First-principles data

Cd₃ZnS₃Te in P3m1, neutral Te on the S site (Te_S) (next to 4 Cd), 32-atom simulation cell, with respect to the elemental phases by DFT-HSE06 => formation energy 0.70 eV
Hf₂Nb₂CN₃ in P2/m by DFT-r2SCAN => shortest interatomic distance 2.173 Å
Rb₃NaMo₂O₈ in P3̄m1, Mo-site Ta (Ta_Mo), on 1 of 6 sublattice sites by DFT-PBEsol => total spin magnetic moment of the cell 1 μ_B, largest on-site spin moment 0.329 μ_B
Ti₄MoN₄ (001) in I4/m, d_slab = 8.4 Å by DFT-r2SCAN => calculated E_gap 0.00 eV